First-principles data

tetragonal Ca₂YIn₂ (space group P4/mbm) by DFT-r2SCAN => shortest In–In distance 3.13 Å, nearest-neighbour Ca–In distance 3.21 Å, nearest-neighbour Y–In distance 3.39 Å
Sn4SbTe5 (space group I4/m), 121Sb Mössbauer spectrum by r²SCAN+rVV10 => δ(Sb) relative to InSb -5.15 mm/s, quadrupole coupling eQV_zz at the Sb site 7.35 mm/s, Vzz(Sb) -16.8 ×10²¹ V/m², EFG asymmetry parameter η at the Sb site 0.00
monoclinic ZrTaNb₄ (space group C2/m) by DFT-r2SCAN => elastic constant C46 -5.6 GPa
orthorhombic HfZr₂Rh₅ (space group Pbam) by DFT-r2SCAN => 5d-projected electron count per Hf site in the occupied bands 2.8, DOS-weighted average of E − EF over occupied Hf 5d states -3.13 eV, 4d-projected electron count per Zr site in the occupied bands 2.9, DOS-weighted average of E − EF over occupied Zr 4d states -3.02 eV, 4d-projected electron count per Rh site in the occupied bands 8.3, DOS-weighted average of E − EF over occupied Rh 4d states -2.75 eV
monoclinic C₇H₁₈N₂O₆ (space group P2₁) by r²SCAN+rVV10 => E_hull 115 meV/atom, E_coh 4.28 eV atom⁻¹, crystallographic density Dx 1.39 g cm⁻³
tetragonal Ca₂FeO₃Br (space group P4/nmm) by r²SCAN+U+rVV10 shifted to the HSE06 gap => refractive index in the long-wavelength limit 1.98, ε∞ 3.91, index of refraction at 589 nm 2.03, long-wavelength birefringence 0.036, optical birefringence at 589 nm 0.048, Abbe number (νd) 24
tetragonal Sr₂Pd₃AuSi₄ (space group P4̄m2) by DFT-r2SCAN => resistivity × MFP, worst axis 16.0 ×10⁻¹⁶ Ω m²
monoclinic Ni(VO)₂(PO₄)₂ (space group P2₁/c) by r²SCAN+U => me* 7.70 m₀
caledonite Pb₅Cu₂(CO₃)(SO₄)₃(OH)₆ by r²SCAN+rVV10 => nearest-neighbour H–O distance 0.97 Å, nearest-neighbour C–O distance 1.28 Å, nearest-neighbour S–O distance 1.48 Å, nearest-neighbour Cu–O distance 1.95 Å, nearest-neighbour Pb–O distance 2.36 Å
tetragonal Ni₅Ga₂Si (space group I4/mmm) by DFT-r2SCAN => 3p-projected electron count per Si site in the occupied bands 3.0, DOS-weighted average of E − EF over occupied Si 3p states -4.98 eV
MoNi2Rh (space group Pmmn) by DFT-r2SCAN => ωp 3.60 eV, root-mean-square Fermi velocity 2.60 ×10⁵ m/s, resistivity–mean free path product (ρλ) 11.5 ×10⁻¹⁶ Ω m², minimum plasma energy ħω_p 2.78 eV, max. plasma freq. 4.46 eV, resistivity–mean free path product along the best axis 8.02 ×10⁻¹⁶ Ω m²
monoclinic Sr₃Mg₂Ag₄ (space group C2/m) by DFT-r2SCAN => nearest-neighbour Mg–Ag distance 2.82 Å, shortest Ag–Ag distance 2.88 Å, nearest-neighbour Sr–Ag distance 3.21 Å
monoclinic Ho₄N₂S₃ (space group C2/m) by DFT-r2SCAN => energy offset between the first and second valence bands 0.67 eV
rhombohedral Ba₈AsP₃Br₄ (space group R3̄m) by r²SCAN+rVV10 => energy offset between the first and second valence bands 0.00 eV
tetragonal Zr₆AgAu (space group I4/mmm) by DFT-r2SCAN => bulk elastic modulus 110 GPa
tetragonal CsBrF (space group I4/mmm) by r²SCAN+rVV10 shifted to the HSE06 gap => refractive index in the long-wavelength limit 1.77, ε∞ 3.13, index of refraction at 589 nm 1.83, long-wavelength birefringence 0.553, optical birefringence at 589 nm 0.661, direct absorption onset at α = 1 μm⁻¹ 4.22 eV
monoclinic Mg₆Ir₃Zn (space group C2/m) by DFT-r2SCAN => ωp 3.23 eV, root-mean-square Fermi velocity 4.00 ×10⁵ m/s, resistivity–mean free path product (ρλ) 22.0 ×10⁻¹⁶ Ω m², minimum plasma energy ħω_p 2.28 eV, max. plasma freq. 4.00 eV, resistivity–mean free path product along the best axis 15.4 ×10⁻¹⁶ Ω m²
SrHf3As4 (space group P63/mmc) by DFT-r2SCAN => 4d-projected local density of states at the Fermi level per eV per strontium atom 0.16, 5d-projected local density of states at the Fermi level per eV per hafnium atom 0.52, 4s-projected local density of states at the Fermi level per eV per arsenic atom 0.006, 4p-projected local density of states at the Fermi level per eV per arsenic atom 0.10
tetragonal CuAl₃ (space group P4₂/n) by DFT-r2SCAN => formation energy per atom -0.09 eV atom⁻¹
BaAcF5 (space group C2/c) by DFT-r2SCAN => effective mass of holes at 18° to the bc-plane normal 1.6 m₀, mh* (18° from c) 3.1 m₀
rhombohedral MoPd₂Au (space group R3̄m) by DFT-r2SCAN => Pd quadrupolar coupling constant CQ (absolute value) 94.5 MHz, highest-frequency Pd NQR line 28.3 MHz
monoclinic Ca₂Pt₂Ga₃Ge (space group Cm) by DFT-r2SCAN => density of electronic states at εF 0.34 per eV per atom
monoclinic Cu₂Ag₃Au₈ (space group P2/m) by DFT-r2SCAN => ε″ (interband, 3 eV) 6.8, ε″ (interband, 5 eV) 4.6
orthorhombic C₁₈H₁₀FeN₆Pd (space group Pnnm) by DFT-r2SCAN => r2SCAN band gap without spin-orbit coupling 2.10 eV
tetragonal Mg₃(AsO₄)₂ (space group I4̄) by DFT-r2SCAN => hydrostatic pressure coefficient of the energy gap 51.5 meV/GPa, theoretical V(dE_g/dV) -5.94 eV, theoretical logarithmic volume derivative of the minimum direct bandgap -5.85 eV, bulk modulus 115 GPa
orthorhombic CsNpWO₆ (space group Imma) by DFT-r2SCAN => total magnetic moment per atom 0.22 μ_B/atom
Sc(SO4)Cl (space group P4/nmm) by DFT-r2SCAN => effective mass of electrons in the (001) plane 5.2 m₀, effective mass of electrons along the crystallographic c axis 0.93 m₀
monoclinic SrNiIO₆ (space group C2) by DFT-r2SCAN => me* 3.80 m₀
CuFeAu2O6 (space group C2/c) by r²SCAN+U => cell volume per atom 11.6 Å³/atom
hexagonal RhZnIn₂ (space group P6₃/mmc) by DFT-r2SCAN => ε″ (interband, 0.5 eV) 12, ε″ (interband, 0.75 eV) 26, ε″ (interband, 1 eV) 18, ε″ (interband, 1.25 eV) 15, ε″ (interband, 1.5 eV) 13, ε″ (interband, 2 eV) 18
orthorhombic Sr₂HgNpS₅ (space group Cmc2₁) by DFT-HSE06 => theoretical band gap 1.86 eV
monoclinic K₂LiCu₂Cl₆ (space group C2/m) by r²SCAN+rVV10 => theoretical full band gap of the gapped spin channel 4.11 eV